DFT results

Formula  Symmetry  Case  Theory  Remark  Result
diamond cubic Si  Fd-3m  Al on Si's site next to Al on Si's site, net spin 1 μB at charge -1 and 0 μB at charge -2  r²SCAN  the pair isn't bound at some charges; one charge would lose its carrier to a band; such energies were too low in their lab check  optical ionization energy (vertical) for electron detrapping from charge -2 0.10 eV; vertical PL energy, valence band hole captured by the defect at q = -2 0.67 eV
monoclinic Ga2O3  -  vacancy–titanium defect pair (v_O–Ti_Ga), Ga site with 6 O neighbours at a mean 2.00 Å and O site with 3 Ga neighbours at a mean 1.87 Å, magnetic moment 0 μ_B at q = +1 and 1 μ_B at q = 0  r²SCAN  the pair isn't bound at some charges; such energies were too low in their lab check  optical ionization energy (vertical) for electron detrapping from charge 0 1.30 eV